Computed values

* MoDyC2 (space group Pnma, No. 62): DFT (r2SCAN) rigidity modulus 114 GPa, elastic modulus 289 GPa, Poisson's ratio ν 0.27, D_calc 9.05 g/cm3, incompressibility K 209 GPa, universal anisotropy factor AU 0.14
* Ga4GeSb2Te (space group I-42m): r2SCAN+rVV10 rigidity modulus 34.0 GPa, elastic modulus 84.8 GPa, Poisson's ratio ν 0.25, D_calc 5.49 g/cm3, incompressibility K 55.4 GPa, universal anisotropy factor AU 0.43
* ThLa2S5 (space group Pnma, No. 62): DFT (r2SCAN) rigidity modulus 38.4 GPa, elastic modulus 97.8 GPa, Poisson's ratio ν 0.27, D_calc 5.70 g/cm3, incompressibility K 70.3 GPa, universal anisotropy factor AU 0.13
* GaAuIrLa2 (space group P21/m, No. 11): DFT (r2SCAN) rigidity modulus 13.4 GPa, elastic modulus 37.7 GPa, Poisson's ratio ν 0.41, D_calc 10.1 g/cm3, incompressibility K 63.3 GPa, universal anisotropy factor AU 3.1
* ordered Sr0.5Ca0.5CuZn (space group P-3m1, No. 164): DFT (r2SCAN) rigidity modulus 17.1 GPa, elastic modulus 45.9 GPa, Poisson's ratio ν 0.34, D_calc 4.85 g/cm3, incompressibility K 45.3 GPa, universal anisotropy factor AU 0.28
* ZnCrB2O6 (space group R-3, No. 148): r2SCAN+U rigidity modulus 79.4 GPa, elastic modulus 208 GPa, Poisson's ratio ν 0.31, D_calc 4.43 g/cm3, incompressibility K 173 GPa, universal anisotropy factor AU 0.71
* TiAgTeO6 (space group C2/c, No. 15): DFT (r2SCAN) rigidity modulus 42.6 GPa, elastic modulus 111 GPa, Poisson's ratio ν 0.30, D_calc 5.64 g/cm3, incompressibility K 80.4 GPa, universal anisotropy factor AU 1.3
* Al3Zn3Sc2 (space group Amm2, No. 38): DFT (r2SCAN) rigidity modulus 43.4 GPa, elastic modulus 112 GPa, Poisson's ratio ν 0.29, D_calc 4.59 g/cm3, incompressibility K 88.3 GPa, universal anisotropy factor AU 0.05